[r2SCAN] B4C3 (No. 166): net magnetization = 0.00 μB per atom
[r2SCAN] Y3AlTe6 (No. 141): theoretical VBM–CBM gap = 0.50 eV
[r2SCAN] MoAlSi (P3112): heat of formation = -0.40 eV atom⁻¹
[r2SCAN+rVV10] HfBeAs (No. 187): net magnetization = 0.00 μB per atom
[Meep, on r2SCAN with the gap of HSE06] baddeleyite-type niobium oxynitride (No. 14): metalens zone efficiency at 532 nm = 81 %
[HSE06] Al4Ge3O12 (C2/m): cell volume per atom = 9.6 Å³ per atom
[B3LYP] SnBrF (No. 62): net magnetization = 0.00 μB per atom
[PBEsol] Ti2Zn3Al3 (No. 47): density = 5.26 g/cm³, formation energy ΔEcp relative to the most competing phases = -4 meV per atom, DOS at the Fermi level = 0.39 per eV per atom
[r2SCAN+rVV10] Pd6TeS8 (Fm-3m): density = 4.88 g/cm³, formation energy ΔEcp relative to the most competing phases = 126 meV per atom, atomization energy per atom = 3.85 eV atom⁻¹
[r2SCAN] Hg2Si3O8 (No. 14): cell volume per atom = 17.5 Å³ per atom
[r2SCAN+rVV10] BeGa2S4 (No. 82): B0 = 62 GPa
[an optimally tuned hybrid with spin-orbit coupling] HfSnO4 (No. 47): theoretical VBM–CBM gap = 4.49 eV